First-principles data

According to r2SCAN+rVV10, Ag₂HgSnTe₄ in I-4 has a calculated direct band gap of 0.07 eV.

At the r2SCANh level, ordered MgSe₀.₅S₀.₅ in P-4m2 shows a calculated direct band gap of 4.03 eV, a calculated fundamental gap including spin–orbit effects of 3.93 eV, a calculated density of 2.72 g cm⁻³ and a decomposition energy (negative if stable) of 26 meV per atom.

According to HSE06 hybrid DFT, SrCd₃O₄ in Cmmm has a calculated direct band gap of 1.47 eV and a calculated fundamental gap including spin–orbit effects of 1.46 eV.

According to r2SCANh, CuInSiTe4 in I-4 has a calculated direct band gap of 1.96 eV, a calculated fundamental gap including spin–orbit effects of 1.63 eV, a calculated density of 5.39 g cm⁻³ and a decomposition energy (negative if stable) of 7 meV per atom.